Within DFT-LDA, YAg4In in F-43m (-1% biaxial strain in the (001) plane) (remark: doubtful) is found to have a D(E) averaged from about 0.2 eV below to about 0.2 eV above EF of 0.080 states/eV per atom.

WMoSSe3 in P3m1 (+1% biaxial strain in the (0001) plane) was studied in GW (G0W0 from PBE), where its computed band gap equals 1.12 eV.

Within DFT (PBE), SiSn in P-3m1 is found to have a mean atomic volume of 27.6 Å^3/atom.

Within LDA (VWN), Ta4Cr2N3 in C2/m is found to have a D(E) averaged from about 0.2 eV below to about 0.2 eV above EF of 0.750 states/eV per atom, a degree of spin polarisation around EF of -3.26 % and a max. atomic spin moment ms of 0.452 Bohr magnetons.